Simulation summary

* rhombohedral LaAlO3 (space group R-3c), vacancy of La next to a vacancy of O, charge -1, atom: O with 2 Al at 1.86 Å and 3 La at 2.54 to 2.65 Å, 2.7 Å from the defect: PBEsol ΔSCF on r²SCAN geometries (remark: such values missed their lab check) O 1s BE shift vs. pristine crystal -0.32 eV